First-principles data

formula  case  theory  remark  result
a-Ta2O5 functionalized with OH at 4.7 groups/nm²  surface O atom (bonded to H and Ta, and to Zr of the adsorbate; donating an H bond to O; 1.1 Å below the adsorbate-free surface's top heavy atom) beside the adsorbed product of the step O-Zr(NMe2)3* + H2O → O-Zr(NMe2)2(OH)* + HNMe2 (earlier: Zr(NMe2)4 binds at O-H and loses NMe2 as HNMe2), at a coverage of 0.79/nm²  r2SCAN+rVV10  one small patch, and a learned potential made the glass; the surface is metastable, as it has a lower form; one NMe2 had taken a further hydrogen beforehand, which the equation doesn't show; the product may have lower forms  bond length d(O-H) 0.98 Å; bond length d(O-Ta) 2.13 Å; surface–adsorbate O–Zr bond length 2.18 Å; H···O distance of the donated hydrogen bond 2.01 Å
β-Si3N4(0001) surface with 6.0 NH2 and 6.0 NH groups per nm²  O atom (in a molecule with no bond to the surface; bonded to H and C; accepting an H bond from N, donating an H bond to N) of intact adsorbed tBuCOOH, at a coverage of 0.67/nm²  r2SCAN+rVV10  -  bond length d(O-H) 1.05 Å; bond length d(O-C) 1.32 Å; accepted H-bond length (H···acceptor, N donor) 2.29 Å; H···N distance of the donated hydrogen bond 1.58 Å; height h above the top non-H atom of the adsorbate-free slab 1.9 Å
amorphous HfO2 with 6.7 OH per nm²  O atom (in C4H13HfN2O; bonded to H and Hf; accepting 2 H bonds from O) of the adsorbed product of the step O-Hf(NMe2)3* + H2O → O-Hf(NMe2)2(OH)* + HNMe2 (earlier: Hf(NMe2)4 binds at O-H and loses NMe2 as HNMe2), coverage 0.84 per nm²  r2SCAN+rVV10  one small patch, and a learned potential made the glass; the product may have lower forms  bond length d(O-H) 0.96 Å; bond length d(O-Hf) 2.10 Å; shortest H···acceptor distance among hydrogen bonds accepted from O 1.79 Å; height h above the top non-H atom of the adsorbate-free slab 0.0 Å
OH- and H-passivated Ge(100)-2×1 (one of each per dimer, OH lining one side of the row and H the other)  O atom (in C5H2F6O2; bonded to H and C; accepting an H bond from O, donating an H bond to O) of reacted hexafluoroacetylacetone (enol) (turned into C5H3F6O3 (with OH from the slab, on Ge)), at a coverage of 0.78/nm²  r2SCAN+rVV10  other products may be lower  bond length d(O-H) 0.99 Å; bond length d(O-C) 1.35 Å; accepted H-bond length (H···acceptor, O donor) 1.86 Å; H···O distance of the donated hydrogen bond 1.73 Å; height h above the top non-H atom of the adsorbate-free slab 1.4 Å
OH-terminated anatase TiO2(001) (4.7 terminal OH nm⁻²)  O atom (in C3H8O2Ti; bonded to H and Ti; accepting an H bond from O, donating an H bond to O) of the adsorbed product of the step (O)2Ti(OiPr)2* + H2O → (O)2Ti(OH)(OiPr)* + iPrOH (earlier: Ti(OiPr)4 binds at O-H and loses OiPr as iPrOH, then the grafted group loses OiPr as iPrOH to another O-H), at a coverage of 0.78/nm²  r2SCAN+rVV10  the real surface's full reconstruction is left out; the product may have lower forms  bond length d(O-H) 0.97 Å; bond length d(O-Ti) 1.83 Å; accepted H-bond length (H···acceptor, O donor) 2.05 Å; H···O distance of the donated hydrogen bond 1.97 Å; height h above the top non-H atom of the adsorbate-free slab 1.7 Å